First-principles data

MgAl₂₃N₁₆As₈ in P3m1 / HSE12s / electronic density of states near the Fermi level (within about 0.4 eV): 0.059 states/eV per atom
NaAuPbTe₂ in P1̄, Pbᵢ×, 30-atom supercell / r²SCAN / largest displacement of a host atom: 2.243 Å
Ba2GeTe5 in Cm, neutral Te vacancy (site 2 of 4), 32-atom cell / optB88-vdW / electronic density of states near the Fermi level (within about 0.4 eV): 0.139 states/eV per atom
TiPt₅ in Cmmm / r²SCAN+SOC / formation energy per atom: -0.64 eV/atom
La₂PtPd₂ in Immm, (001) slab, film thickness 12.1 Å / r²SCAN / surface formation energy: 1.40 J m⁻²
ordered LaIn₀.₂Al₀.₈ in P4/mmm, V_{La}× (site 3 of 3), 40-atom cell, μ_i = μ_i(pure element) / TM (remark: doubtful: it includes the strain energy of another functional's geometry) / formation enthalpy: 2.47 eV
Fe₃Ni₃Pt in I4mm / GGA-PBEsol / net magnetization: 1.47 μ_B/atom
AuAlS₂ in C2/m / MACE-MPA-0 (machine-learned potential) / bulk modulus B_0: 82 GPa
InGa₆P₃Sb₄ in Cm, Sb_{Ga}× (site 1 of 6), 42-atom supercell / r²SCAN / average nearest-neighbor outward relaxation at the defect site: 0.234 Å / largest displacement of a host atom: 0.324 Å
InTaO₃ in C2/m / HSE06 / theoretical smallest direct gap: 2.304 eV
Cd₂HgTe₃ in Imm2, (010) slab, film thickness 13.8 Å / GGA-PBEsol / surface formation energy: 0.27 J m⁻²
NaBa₂RuO₆ in Fm3̄m / SevenNet-l3i5 (machine-learned potential) / bulk modulus B_0: 83 GPa
PdAu8 in I4/mmm / r²SCAN / theoretical VBM–CBM gap: 0.00 eV
NbVFe₂ in P4/mmm, (110) slab, film thickness 5.9 Å / GGA-PBEsol (remark: doubtful) / surface formation energy: 2.91 J m⁻²
rock-salt HgTe in Fm-3m / HISS / electronic density of states near the Fermi level (within about 0.4 eV): 0.389 states/eV per atom
LiYbS₂ in R3̄m / HSE06 / electronic density of states near the Fermi level (within about 0.4 eV): 0.593 states/eV per atom
Cu3Au-type VIr₃, Mo_{V}, sublattice concentration 1/8 / HSE12 / electronic density of states near the Fermi level (within about 0.4 eV): 0.323 states/eV per atom
Fe4As4TeSe3 in P1 / r²SCAN / mixing enthalpy with respect to P21/c FeAsTe and P21/c FeAsSe: 17.51 meV/atom
Co₄Pt₃ in I4/mmm, (100) slab, film thickness 5.3 Å / MACE-MPA-0 (machine-learned potential) (remark: doubtful: the cells may differ in a second way, such as a distortion that only some of them made, so their differences needn't come from the stated change) / surface formation energy: 1.90 J m⁻²
TiTa₂Mo₃ in P4/mmm, (110) slab, film thickness 4.5 Å / r²SCAN / electron work function: 4.60 eV
ZrIrP in Pnma, (100) surface, 6.5 Å film / optB88-vdW (remark: doubtful: it includes the strain energy of another functional's geometry) / surface formation energy: 2.73 J m⁻²
YTi₂Ir₂ in I4/mmm, (100) slab, film thickness 6.3 Å / GGA-PBEsol / surface formation energy: 1.96 J m⁻²
In₂AlAs₂Sb in I4̄m2, Se_{As}, sublattice concentration 1/10 / r²SCAN (remark: doubtful) / energy of substitution: 0.08 eV
Cu₃Sn in P6₃/mmc, As_{Cu}, sublattice concentration 1/18 / r²SCAN / a-axis lattice constant: 5.636 Å / lattice parameter c: 4.228 Å / average bond length at the dopant site (12 nearest neighbors): 2.805 Å / ΔV_atom/V_atom: 3.654 %